| formula | space group | system | theory | remark | result |
|---|---|---|---|---|---|
| lead hafnium niobium oxide Pb2HfNbO6 | P4/mmm | - | DFT (PBE) | doubtful | DOS within ~0.4 eV of E_F 0.298 states/eV per atom |
| tantalum titanium carbide TaTi4C5 | R-3m | - | DFT (PBEsol) | - | DOS within ~0.4 eV of E_F 0.215 states/eV per atom |
| rock-salt InN | Fm-3m | B substituting for N, 1 in 16 | DFT (PBEsol) | doubtful: the average over energy may be far from the value at the Fermi level itself, and can even change the other way | DOS within ~0.4 eV of E_F 0.238 states/eV per atom |
| HFeSe2 | Pnnm | Mg substituting for Fe, under +0.8% of biaxial strain in the (001) plane (on the ordered crystal's own axes), 25% Mg | DFT (PBEsol) | doubtful: the average over energy may be far from the value at the Fermi level itself, and can even change the other way | DOS within ~0.4 eV of E_F 0.542 states/eV per atom; spin polarisation in the vicinity of the Fermi level -36.83 % |
| intermetallic Co2NiCu | C2/m | - | DFT-LDA | - | DOS within ~0.4 eV of E_F 1.156 states/eV per atom; spin polarisation in the vicinity of the Fermi level -58.11 %; maximum site-projected spin moment 1.508 μB |
| Ge2RhVTe6 | - | isolated sheet | DFT (PBE) | doubtful | DOS within ~0.4 eV of E_F 0.381 states/eV per atom; spin polarisation in the vicinity of the Fermi level 76.90 % |
| intermetallic Ni4AuCuSn2 | R-3m | - | r2SCAN meta-GGA | - | DOS within ~0.4 eV of E_F 0.510 states/eV per atom |
| Ni4Al3In | Im-3m | Sn substituting for In, 1 in 4 | r2SCAN meta-GGA | - | DOS within ~0.4 eV of E_F 0.436 states/eV per atom |